Computed values

According to DFT (PBEsol), Na₃SeF [Pm-3m] (remark: without LO-TO splitting) has a maximum zone-center phonon frequency (no LO-TO splitting) of 323 cm^-1. According to DFT (PBEsol), Si₂Ge₃C [Imm2] (shear strain of +0.75% between the [010] and [100] directions) (remark: without LO-TO splitting) has a maximum zone-center phonon frequency (no LO-TO splitting) of 644 cm^-1. According to HSE12s, Y3Hg2Ga [P4/mmm] (on the lattice of Y3Au2Ga) (remark: without LO-TO splitting) has a maximum zone-center phonon frequency (no LO-TO splitting) of 174 cm^-1. At the PET-MAD-S 1.6 (machine-learned potential) level, Na₂SrAsF [P4/mmm] (remark: without LO-TO splitting) shows a maximum zone-center phonon frequency (no LO-TO splitting) of 298 cm^-1. At the MACE-MPA-0 (machine-learned potential) level, RhNiAl₂ [Cmmm] (remark: without LO-TO splitting) shows a maximum zone-center phonon frequency (no LO-TO splitting) of 333 cm^-1. According to HSE06 hybrid DFT, MgIr₂Sn₂ [P-3m1] (remark: without LO-TO splitting) has a maximum zone-center phonon frequency (no LO-TO splitting) of 303 cm^-1. According to MACE-MPA-0 (machine-learned potential), Mg₂Al₃InO₈ [Cm] (remark: without LO-TO splitting) has a maximum zone-center phonon frequency (no LO-TO splitting) of 740 cm^-1. According to PET-MAD-S 1.6+D3(BJ) (machine-learned potential), Cd₃Hg₂Zn₃S₈ [P3m1] (under an applied pressure of 1.5 GPa) (remark: without LO-TO splitting) has a maximum zone-center phonon frequency (no LO-TO splitting) of 350 cm^-1.